DFT results

crystal & method & Hf–C distance in the transition state, breaking bond [angstrom] & abs(ν_imag) at the TS, rigid slab [cm-1] & Q_ads^TS (Bader, net) [e] & ΔZPE‡ (forward) [eV] \\
\hline
the reaction Hf(CH3)Cp2* → Hf(CH3)(Cp)* + (Cp)* on Hf/N-terminated HfN(100) & rev-vdW-DF2 & 3.34 & 71 & -0.69 & -0.13 \\